crystal & case & method & remark & result \\
\hline
proton bonded to O at the 180° domain wall on (010) in polar orthorhombic (Pca2₁) HfO$_{2}$ & with the tetragonal pattern reversed and the polar layers in register, which is locally Pbca, charge +1, defect at (0.25, 0.75, 0.25) of the non-polar parent's cell, 3-fold O site, one defect per 53 Å² of wall, wall moving with oxygen staying in its cation tetrahedron & HSE06 on r²SCAN+rVV10 geometries & not checked against measurements; a lower path may be missing; uncorrected for its images' field, which can attract the wall & E$_{b}$ (wall step through the defect, easier direction) 2.383 eV; E$_{b}$ (wall step through the defect, harder direction) 2.433 eV; ΔE$_{barrier}$ for the DW to pass the defect, overall, easier direction 2.417 eV; highest overall energy barrier for domain-wall motion past the defect in the harder direction 2.433 eV \\
N in place of O at the 180° domain wall on (100) in polar orthorhombic (Pca21) ZrO2 & with the tetragonal pattern kept and the polar layers in register, charge -1, defect at (0.25, 0.75, 0.25) of the non-polar parent's cell, 3-fold O site, one defect per 51 Å² of wall, wall moving with oxygen staying in its cation tetrahedron & LDA on r²SCAN+rVV10 geometries & not checked against measurements; the fixed cell favours places midway through a step; depends on the cell's width; uncorrected for its images' field, which can attract the wall & E$_{b}$ (wall step through the defect, easier direction) 0.066 eV; E$_{b}$ (wall step through the defect, harder direction) 0.218 eV; ΔE$_{barrier}$ for the DW to pass the defect, overall, easier direction 0.306 eV; highest overall energy barrier for domain-wall motion past the defect in the harder direction 0.326 eV \\
B substituting for Ga at the 180° domain wall on (10$\bar{1}$0) in wurtzite GaN & the zigzag inversion boundary IDB*, charge 0, one defect per 99 Å² of wall, wall moving held flat & r²SCAN on r²SCAN+rVV10 geometries & not checked against measurements & E$_{b}$ (wall step through the defect, easier direction) 3.167 eV; E$_{b}$ (wall step through the defect, harder direction) 3.179 eV; ΔE$_{barrier}$ for the DW to pass the defect, overall, easier direction 3.599 eV; highest overall energy barrier for domain-wall motion past the defect in the harder direction 3.599 eV; activation energy for motion of an equal area of pristine domain wall 3.418 eV \\
Hf substituting for Al at the 180° domain wall on (21$\bar{3}$0) in wurtzite AlN & an IDB* with a kink every 2½ cells, whose step moves those kinks, charge +1, one defect per 82 Å² of wall & HSE06 on r²SCAN+rVV10 geometries & not checked against measurements; uncorrected for its images' field, which can attract the wall & E$_{b}$ (wall step through the defect, easier direction) 0.733 eV; E$_{b}$ (wall step through the defect, harder direction) 0.743 eV; ΔE$_{barrier}$ for the DW to pass the defect, overall, easier direction 1.076 eV; highest overall energy barrier for domain-wall motion past the defect in the harder direction 1.085 eV \\
Zr dopant on the Hf site at the 180° (010) domain wall in orthorhombic Pca2_1 HfO$_{2}$ & with the tetragonal pattern kept and the polar layers in register, at -1% biaxial strain across the polar axis, charge 0, defect at (0, 0, 0) of the non-polar parent's cell, one defect per 53 Å² of wall, wall moving with oxygen staying in its cation tetrahedron & LDA on r²SCAN+rVV10 geometries & not checked against measurements & E$_{b}$ (wall step through the defect, easier direction) 0.092 eV; E$_{b}$ (wall step through the defect, harder direction) 0.132 eV; ΔE$_{barrier}$ for the DW to pass the defect, overall, easier direction 0.163 eV; highest overall energy barrier for domain-wall motion past the defect in the harder direction 0.167 eV; activation energy for motion of an equal area of pristine domain wall 0.128 eV \\
Ta replacing a host Li atom at the 180° domain wall lying in the (11$\bar{2}$0) plane of ferroelectric LiTaO$_{3}$ (R3c) & the Y wall, charge +4, defect at (0.25, 0.25, 0.25) of the non-polar parent's rhombohedral cell, one defect per 81 Å² of wall & r²SCAN+rVV10 & not checked against measurements; the periodic cell distorts the wall's potential step; uncorrected for its images' field, which can attract the wall & E$_{b}$ (wall step through the defect, easier direction) 1.217 eV; E$_{b}$ (wall step through the defect, harder direction) 1.235 eV; ΔE$_{barrier}$ for the DW to pass the defect, overall, easier direction 1.244 eV; highest overall energy barrier for domain-wall motion past the defect in the harder direction 1.287 eV \\
Ba dopant on the Pb sublattice at the (100)-plane 180° domain wall in tetragonal PbTiO$_{3}$ & with a and b clamped to SrTiO3, charge 0, defect at (0, 0, 0) of the non-polar parent's cell, one defect per 65 Å² of wall, wall moving held flat & r²SCAN+rVV10 & not checked against measurements & E$_{b}$ (wall step through the defect, easier direction) 0.240 eV; E$_{b}$ (wall step through the defect, harder direction) 0.380 eV; ΔE$_{barrier}$ for the DW to pass the defect, overall, easier direction 0.490 eV; highest overall energy barrier for domain-wall motion past the defect in the harder direction 0.490 eV; activation energy for motion of an equal area of pristine domain wall 0.317 eV \\
Zr dopant on the Hf site at the 180° (110) domain wall in orthorhombic Pca2_1 Hf$_{0.5}$Zr$_{0.5}$O$_{2}$ & with the tetragonal pattern reversed and the polar layers in register, cations ordered in planes that alternate along c, charge 0, defect at (0, 0, 0) of the non-polar parent's cell, one defect per 74 Å² of wall, wall moving with oxygen crossing the cation plane & r²SCAN+rVV10 & not checked against measurements; depends on the cell's width & E$_{b}$ (wall step through the defect, easier direction) 0.202 eV; E$_{b}$ (wall step through the defect, harder direction) 0.203 eV; ΔE$_{barrier}$ for the DW to pass the defect, overall, easier direction 0.247 eV; highest overall energy barrier for domain-wall motion past the defect in the harder direction 0.247 eV; activation energy for motion of an equal area of pristine domain wall 0.245 eV \\